Calculated properties

1. Fe3Co4Ga [P4/mmm]: r²SCAN net magnetization 1.87 μ_B/atom
2. TiSnO4 [P-421m]: r²SCAN density ρ 5.67 g/cm^3, decomposition energy (negative if stable) 43 meV atom⁻¹, cohesive energy of the solid 5.77 eV atom⁻¹
3. Sr2CdTeO6 [P21/c]: r²SCAN εs 13.7
4. lithium calcium borate [Pbca]: r²SCAN G 49 GPa, elastic modulus (E) 124 GPa
5. Ca3Pd6Bi5 [Immm], (001) surface: r²SCAN surface energy σ 0.65 J m⁻²
6. Hf3TlC2 [P63/mmc]: r²SCAN density ρ 13.23 g/cm^3, decomposition energy (negative if stable) -10 meV atom⁻¹, cohesive energy of the solid 6.98 eV atom⁻¹, total DOS at the Fermi energy 0.23 per eV per atom
7. manganese tungstate [P2/c], (010) surface: r2SCAN+U surface energy σ 0.53 J m⁻²
8. iron(III) niobate [C2/m]: r2SCAN+U largest atom-resolved magnetic moment 3.93 μB, μ_0M_s 0.00 T, energy of the lowest non-ferromagnetic order relative to the ferromagnetic state -86 meV per magnetic atom
9. AsTe5 [Cmmm]: r2SCAN+rVV10 calculated electronic band gap 0.00 eV
10. Sr2Sc2O5 [Ima2]: the Wannier-Mott model (on r2SCAN's masses and permittivity) Eb (Wannier-Mott) 0.402 eV, Wannier-Mott exciton radius 4.8 Å
11. FeNbTe2 [P21/c]: r2SCAN+rVV10 (remark: the magnetic order is undecided) largest atom-resolved magnetic moment 2.52 μB, μ_0M_s 0.24 T, spin polarization ratio at the Fermi energy (absolute value) 32 %, energy of the lowest non-ferromagnetic order relative to the ferromagnetic state 1 meV per magnetic atom
12. La3SiTe2 [Fddd]: r2SCAN+rVV10 net magnetization 0.00 μ_B/atom